DFT results

According to LDA, Nb3C2 (P4/mbm) has an average volume per atom of 11.5 A^3/atom.